Formula  Symmetry  Case  Method  Remark  Result
InGa3N2Sb2  C2  Zn substituting for In, 1 in 4  DFT-LDA  -  substitution energy 0.24 eV
GeLaNNi  P4/nmm  neutral lanthanum vacancy, pure-element reservoirs, 32-atom supercell  SevenNet-l3i5 (machine-learned potential)  -  formation energy 4.19 eV
CrN3Zr2  Immm  -  OFR2  -  theoretical band gap 0.00 eV
Ge2O5Sr  C2/c  strontium-site rubidium, substitution level 1/4  TASK  -  net spin moment of the cell 1 μB; largest spin moment on one atom 0.637 μB
AsCsMn  P4/nmm  -  PBEsol+DMFT  -  largest lasting moment of a d shell in the paramagnet 3.400 μB; largest instantaneous moment of a d shell 3.591 μB
CoMn2Sn  F-43m  (110)-oriented surface, t_film = 4.2 Å  HSE06 hybrid DFT  doubtful  work function 4.09 eV
C4HfNbTa2  Pmm2  tantalum-site tin (site 2 of 2), substitution level 1/8  r2SCAN+SOC  doubtful: it includes the strain energy of another functional's geometry  substitution energy 5.45 eV
Hf3N2Ti  Amm2  neutral nitrogen vacancy (next to 4 Hf and 2 Ti), pure-element reservoirs, 24-atom supercell  r2SCAN meta-GGA  -  formation energy 4.29 eV